Simulation summary

formula, symmetry, experimental value, method, remark, ΔEf [eV per atom]
LiAlSbNbO₆, Pm, -, MACE-MPA-0+D3(BJ) (machine-learned potential), -, -2.4
Ga4Se3Te3, P2/m, -, PBE, doubtful: it includes the strain energy of another functional's geometry, -0.3
SnSiO4, P-421m, -, PBEsol, -, -2.2
BiSe, P6₃/mmc, BiSe (P-3m1): formation enthalpy -0.2389 eV/atom (298.15 K), r2SCAN, doubtful: it includes the strain energy of another functional's geometry, -0.1
GeO₂, Fm3̄m, "GeO2 (amorphous): formation enthalpy -128.4 kcal/mol, or -1.856 eV/atom (298 K)", LDA, -, -1.4
TaWS₄, P6̄m2, -, optB88-vdW, doubtful: it includes the strain energy of another functional's geometry, -1.1
Na₆CS, Pmmm, -, PBE+D3, doubtful: it includes the strain energy of another functional's geometry, 0.1
La₃ScAl₂O₉, P4/mmm, -, PBEsol, doubtful: it includes the strain energy of another functional's geometry, -3.5
orthorhombic MgSiO₃ perovskite, -, "formation enthalpy -1445.1 kJ/mol (perovskite, 298.15 K)", PBEsol, -, -2.8
VWSe4, Cmmm, -, MACE-MPA-0 (machine-learned potential), -, -0.3
ordered AuGaS₀.₇₅Se₁.₂₅, P3m1, -, PBE+D3(BJ), -, -0.1
HgSrN, P4₂/mmc, -, PBEsol, -, -0.4